First-principles data

| Formula | Symmetry | Functional | net magnetic moment μ [μB/atom] |
|---|---|---|---|
| triclinic Cr5S3Cl4 | P1 | r2SCAN+rVV10 | 0.00 |
| orthorhombic CuPdS2 | Pmna | r2SCAN | 0.00 |
| orthorhombic MgNiSi | Cmcm | r2SCAN | 0.00 |
| BiCu3Mn4O12 | Im-3 | r2SCAN | 0.50 |
| orthorhombic CaRu2Ge2 | Fddd | PBE | 0.00 |
| spinel CdIn2O4 | Fd-3m | PBE | 0.00 |
| monoclinic K5Ni2O6 | Cm | r2SCAN | 0.08 |
| tetragonal EuPd2Sn2 | P4/nmm | r2SCAN | 0.00 |
| orthorhombic RbNaPdH2 | Cmcm | r2SCAN | 0.00 |
| orthorhombic Pa2Pt2Sn | Cmmm | r2SCAN | 0.00 |
| orthorhombic Ba2CdP2 | Cmc2_1 | r2SCAN | 0.00 |
| Lu4Pt3Ge2 | P-62m | PBE | 0.00 |
| monoclinic Sr3Fe3W2O12 | C2 | r2SCAN+U | 0.00 |
| LaMg2Pd | Cmcm | PBE | 0.00 |
| Nb2CAs MAX phase | P6_3/mmc | PBE | 0.00 |
| monoclinic BaLaNbVO6 | C2/m | r2SCAN | 0.00 |
| tetragonal PuMg2Si2 | I4/mmm | PBE | 0.00 |
| PuBC | Cmcm | PBE | 0.00 |
| triclinic YScF6 | P-1 | r2SCAN | 0.00 |
| hexagonal LuCo3Be2 | P6/mmm | PBE | 0.38 |
| monoclinic Na2Ba2Pt12Ga3 | C2/m | r2SCAN | 0.00 |
| Bi2Ni3Mn2O12 | R-3 | r2SCAN | 0.21 |
| triclinic Lu4Hf3O12 | P-1 | HSE06 | 0.00 |
| rhombohedral Hf2BTe2 | R-3m | r2SCAN+rVV10 | 0.00 |